First-principles data

Task: estimate the HSE06 result for an O vacancy in amorphous Ga-Zn oxide (Ga:Zn = 1:2) (mean over 7 sites with 1 Ga + 2 Zn around the O site) (remark: a learned potential made the glass; not checked against measurements; the RPA puts such levels lower in energy).
Answer: transition level (2+/0) below Ec 0.35 eV and E_CBM − ε(+2/0), with any energy-lowering hop made in each charge state 0.11 eV

Q: What does r²SCAN give for the N_O defect in amorphous InGaZnO4 with a low mass density of 5.24 g cm⁻³ (at an O site with original bond lengths of 1.81 and 1.86 Å (Ga–O) and 2.00 Å (Zn–O)) (remark: a learned potential made the glass; not checked against measurements, and a related check on crystals missed; a single hole may be bound too weakly; one site in one model; in a larger cell the conduction band may take its electrons)?
A: The acceptor level (0/−) below Ec is -0.07 eV and the acceptor level (0/−) above Ev is 1.53 eV.

Task: estimate the r²SCAN result for F_O in amorphous In-Ga-Zn-O (In:Ga:Zn = 1:1:2) (at an O site with original bond lengths of 1.88 and 1.88 Å (Zn–O) and 2.08 Å (In–O)) (remark: a learned potential made the glass; not checked against measurements; one site in one model; may include the glass's own relaxation; in a larger cell the conduction band may take its electrons; includes a lasting rearrangement of the glass).
Answer: transition level (+/−) below Ec -0.97 eV

Q: What does DD-PBE0 give for interstitial O2 in amorphous In-Ga-O (In:Ga = 1:1) (mean over sites beside voids) (remark: a learned potential made the glass; not checked against measurements, and a related check on crystals missed)?
A: The transition level (0/2−) below Ec is 0.98 eV, the acceptor level (0/−) below Ec is 1.08 eV and the double acceptor level (−/2−) below Ec is 0.87 eV.

Q: What does HSE06 (relaxed in HSE06) give for the Cl dopant at the O site of amorphous In-Zn-O with cation ratio In:Zn = 2:1 (O site, d(O–In) = 2.10, 2.18, 2.26, 2.26 Å in the pristine structure) (remark: a learned potential made the glass; not checked against measurements; one site in one model; the ion has left its site, so it's more like an interstitial near a neutral vacancy)?
A: The transition level (+/−) below Ec is -0.94 eV.

Task: estimate the HSE06 (relaxed in HSE06) result for N_O in amorphous In-Ga-Zn-O (In:Ga:Zn = 2:1:2) (first shell of the O site before the defect is introduced: Ga at 1.82 Å, In at 2.17, 2.27 and 2.31 Å) (remark: a learned potential made the glass; not checked against measurements, and a related check on crystals missed; one site in one model).
Answer: acceptor level (0/−) below Ec 1.32 eV and acceptor level (0/−) above Ev 1.04 eV

Q: What does r²SCAN give for F_O in amorphous In-Ga-Zn-O (In:Ga:Zn = 2:1:1) (site: O, original bond lengths: O–Zn 1.99 and 2.02 Å, O–In 2.15 and 2.17 Å) (remark: a learned potential made the glass; not checked against measurements; one site in one model; in a larger cell the conduction band may take its electrons; includes a lasting rearrangement of the glass)?
A: The transition level (+/−) below Ec is -0.44 eV.

Task: estimate the HISS result for the N dopant at the O site of amorphous Ga-Zn-O with cation ratio Ga:Zn = 2:1 (site: O, original bond lengths: O–Ga 1.85 and 1.92 Å, O–Zn 2.20 and 2.24 Å) (remark: a learned potential made the glass; not checked against measurements, and a related check on crystals missed; a single hole may be bound too weakly; one site in one model; may include the glass's own relaxation).
Answer: donor level (+/0) below Ec 2.14 eV, acceptor level (0/−) below Ec 1.64 eV, donor level (+/0) above Ev 2.10 eV and acceptor level (0/−) above Ev 2.60 eV

Task: estimate the HSE06 result for N on O's site in amorphous In-Ga-Zn oxide (In:Ga:Zn = 1:4:1) (at an O site originally bonded to Ga at 1.81 Å, Ga at 1.93 Å, Ga at 1.94 Å) (remark: a learned potential made the glass; not checked against measurements, and a related check on crystals missed; a single hole may be bound too weakly; one site in one model; includes a lasting rearrangement of the glass).
Answer: acceptor level (0/−) below Ec 1.72 eV and acceptor level (0/−) above Ev 1.48 eV

Q: What does HSE06 (relaxed in HSE06) give for interstitial H in amorphous In-Ga-Zn oxide (In:Ga:Zn = 2:2:1) (168-atom sample no. 3) (remark: a learned potential made the glass; not checked against measurements; the RPA puts such levels lower in energy)?
A: The Ec − E(+1/-1) between the ground-state sites of the two charge states (q = -1: hydride only) is -0.90 eV and the trap depth below EC of the (+1/-1) level, with the energetically preferred site taken for each charge is -0.40 eV.

Task: estimate the HSE06 result for O-vacancy defect in an a-In-Ga-O film composition of In:Ga = 3:1 (atomic) (O site with 2 In + 1 Ga neighbours, averaged over 5 sites) (remark: a learned potential made the glass; not checked against measurements; the RPA puts such levels lower in energy; leaves out sites that trap nothing; some of its traps are shallow in r2SCAN, and may ionise in a larger cell).
Answer: transition level (2+/0) below Ec -0.43 eV, E_CBM − ε(+2/0), with any energy-lowering hop made in each charge state -0.64 eV and (+2/0) level depth below EC, both charge states fixed at one site 0.00 eV

Q: What does r²SCAN give for F on O's site in amorphous In-Ga-Zn oxide (In:Ga:Zn = 2:3:1) (at an O site originally bonded to Ga at 1.85 Å, Ga at 2.02 Å, In at 2.09 Å) (remark: a learned potential made the glass; not checked against measurements; one site in one model; in a larger cell the conduction band may take its electrons)?
A: The transition level (+/−) below Ec is -1.38 eV.

Q: What does DD-PBE0 give for the F dopant at the O site of amorphous In-Zn-O with cation ratio In:Zn = 5:1 (oxygen position formerly bound to one zinc (1.93 Å) and two indium atoms (2.10, 2.14 Å)) (remark: a learned potential made the glass; not checked against measurements; one site in one model; the ion has left its site, so it's more like an interstitial near a neutral vacancy; includes a lasting rearrangement of the glass)?
A: The transition level (+/−) below Ec is -1.01 eV.

Q: What does HSE06 give for interstitial oxygen in amorphous indium gallium zinc oxide (In:Ga:Zn = 2:1:3) (at a site where it rests at charge 0 as a peroxide ion, with O bonded to Zn at 2.14 Å, In at 2.27 Å, In at 2.34 Å, and O bonded to Zn at 2.06 Å, Zn at 2.07 Å, Ga at 2.23 Å) (remark: a learned potential made the glass; not checked against measurements, and a related check on crystals missed; the RPA puts such levels lower in energy; one site in one model; includes a lasting rearrangement of the glass)?
A: The transition level (0/2−) below Ec is 0.16 eV.

Q: What does r²SCAN give for the N dopant at the O site of amorphous In-Ga-O with cation ratio In:Ga = 1:2 (at an O site originally bonded to Ga at 1.79 Å, Ga at 1.83 Å) (remark: a learned potential made the glass; not checked against measurements, and a related check on crystals missed; the RPA puts such levels lower in energy; one site in one model)?
A: The transition level (+/−) below Ec is 0.78 eV.

Q: What does HSE06 (relaxed in HSE06) give for interstitial oxygen in amorphous indium gallium zinc oxide (In:Ga:Zn = 3:1:2) (at a site where it rests at charge 0 as a peroxide ion, with O bonded to Zn at 2.02 Å, and O bonded to Zn at 1.93 Å, Ga at 1.98 Å, In at 2.39 Å) (remark: a learned potential made the glass; not checked against measurements, and a related check on crystals missed; the RPA puts such levels lower in energy; one site in one model)?
A: The transition level (0/2−) below Ec is 0.85 eV.

Q: What does r²SCAN give for missing oxygen atom in amorphous In-Ga-Zn oxide with In, Ga and Zn in the atomic ratio 1:3:6 (independent structural model 6 with 154 atoms) (remark: a learned potential made the glass; not checked against measurements; the RPA puts such levels lower in energy)?
A: The trap depth below EC of the (+2/0) level, with the energetically preferred site taken for each charge is -0.28 eV.

Task: estimate the DD-PBE0 result for F on O's site in amorphous In-Ga-Zn oxide (In:Ga:Zn = 1:3:2) (at an O site originally bonded to Ga at 1.82 Å, Zn at 1.99 Å, Zn at 2.00 Å, Zn at 2.02 Å) (remark: a learned potential made the glass; not checked against measurements; one site in one model).
Answer: transition level (+/−) below Ec 0.05 eV

Task: estimate the DD-PBE0 result for N_O in amorphous In-Ga-Zn-O (In:Ga:Zn = 5:1:3) (where the host O atom was bonded to Zn at 2.15 Å and to In at 2.07, 2.23 and 2.34 Å) (remark: a learned potential made the glass; not checked against measurements, and a related check on crystals missed; one site in one model; may include the glass's own relaxation).
Answer: transition level (+/−) below Ec 0.74 eV and transition level (+/−) above Ev 2.23 eV

Task: estimate the r²SCAN result for interstitial hydrogen in amorphous indium gallium zinc oxide (In:Ga:Zn = 1:1:4) (independent structural model 5 with 156 atoms) (remark: a learned potential made the glass; not checked against measurements; the RPA puts such levels lower in energy).
Answer: Ec − E(+1/-1) between the ground-state sites of the two charge states (q = -1: hydride only) -0.96 eV and trap depth below EC of the (+1/-1) level, with the energetically preferred site taken for each charge -0.76 eV

Task: estimate the HISS result for interstitial oxygen in amorphous indium gallium zinc oxide (In:Ga:Zn = 4:1:1) (peroxo species when q = 0, r(O–In) = 2.10, 2.37 Å and, for the partner atom, r(O′–In) = 2.23, 2.28 Å) (remark: a learned potential made the glass; not checked against measurements, and a related check on crystals missed; a single hole may be bound too weakly; one site in one model; a lower form of another sort isn't counted).
Answer: acceptor level (0/−) below Ec 0.76 eV, double acceptor level (−/2−) below Ec 1.86 eV, acceptor level (0/−) above Ev 2.43 eV and double acceptor level (−/2−) above Ev 1.33 eV

Q: What does HSE06 (relaxed in HSE06) give for interstitial oxygen in amorphous In2O3 (site hosting a peroxo group at defect charge 0, one O bound to two In (2.16, 2.22 Å) and the other to three In (2.11, 2.33, 2.53 Å)) (remark: a learned potential made the glass; not checked against measurements, and a related check on crystals missed; one site in one model)?
A: The acceptor level (0/−) below Ec is -0.04 eV, the double acceptor level (−/2−) below Ec is 0.68 eV, the transition level (0/2−) above Ev is 1.75 eV, the acceptor level (0/−) above Ev is 2.11 eV and the double acceptor level (−/2−) above Ev is 1.39 eV.

Task: estimate the DD-PBE0 result for the N dopant at the O site of amorphous Ga-Zn-O with cation ratio Ga:Zn = 1:5 (at an O site with original bond lengths of 1.82 and 1.84 Å (Ga–O) and 1.98 Å (Zn–O)) (remark: a learned potential made the glass; not checked against measurements, and a related check on crystals missed; a single hole may be bound too weakly; one site in one model).
Answer: donor level (+/0) below Ec 2.88 eV, acceptor level (0/−) below Ec 1.69 eV, donor level (+/0) above Ev 0.71 eV and acceptor level (0/−) above Ev 1.89 eV

Task: estimate the DD-PBE0 result for the F dopant at the O site of amorphous In-Zn-O with cation ratio In:Zn = 1:1 (oxygen position formerly bound to one zinc (1.96 Å) and two indium atoms (2.02, 2.14 Å)) (remark: a learned potential made the glass; not checked against measurements; one site in one model).
Answer: transition level (+/−) below Ec -0.68 eV